- amorphous InGaZnO4 cooled from the melt at 270 K/ps, Zn atom (bonded to 4 O; 3.83 Å from the defect) at interstitial H (charge -1; as H on metal; nearest metals Zn at 1.7 Å, Zn at 1.7 Å, Zn at 2.4 Å, Zn at 2.5 Å and Zn at 3.0 Å): LAK on r²SCAN geometries (remark: such values missed their lab check; a learned potential made the glass; usually not the lowest form at this charge) ⁶⁷Zn NMR quadrupolar coupling parameter C_Q 25.0 MHz